crystal	system	functional	remark	result
Cu_6 on clean TiN(100)	lowest form found, unreacted with the surface	r²SCAN+rVV10	this method missed its lab check	energy gain per atom on clustering of isolated adatoms (positive if clustering is favorable) 1.13 eV; E<sub>detach</sub> (one atom to an isolated adatom) 1.51 eV; energy per atom relative to the bulk metal 1.05 eV; cohesive energy per atom of the adsorbed cluster, including its bonding to the surface, vs. free atoms (positive = bound) 3.09 eV; binding energy relative to separate adsorbed clusters of 4 and 2 atoms (positive if bound) 2.15 eV; binding energy relative to separate adsorbed clusters of 3 and 3 atoms (positive if bound) 2.54 eV
a 2-atom Al cluster on bare θ-TaN(0001), ending in Ta	lowest form found, unreacted with the surface	r²SCAN+rVV10	this method missed its lab check; the program warned about an electronic state; the slab's magnetism may be an artefact	energy gain per atom on clustering of isolated adatoms (positive if clustering is favorable) 0.07 eV; E<sub>detach</sub> (one atom to an isolated adatom) 0.14 eV; energy per atom relative to the bulk metal -0.51 eV; cohesive energy per atom of the adsorbed cluster, including its bonding to the surface, vs. free atoms (positive = bound) 4.25 eV
cluster of 2 Cu atoms on the 2×1-reconstructed Si(100) surface with one F adsorbed on each dimer atom	lowest form found, including any reaction with the surface	HSE06+D3(BJ)//r²SCAN+rVV10	the same calculation in r2SCAN+rVV10 missed its lab check; an atom lies within the surface; includes the cost of raising sunken adatoms to the surface; it reacts with the surface, and a lower structure may well be missing	energy gain per atom on clustering of isolated adatoms (positive if clustering is favorable) 0.32 eV
aluminum cluster (n = 6) on a monolayer MoS<sub>2</sub> support	lowest form found, unreacted with the surface	HSE06+D3(BJ)//r²SCAN+rVV10	the same calculation in r2SCAN+rVV10 missed its lab check; a larger cell may hold a lower, longer shape; the program warned about an electronic state	energy gain per atom on clustering of isolated adatoms (positive if clustering is favorable) 0.71 eV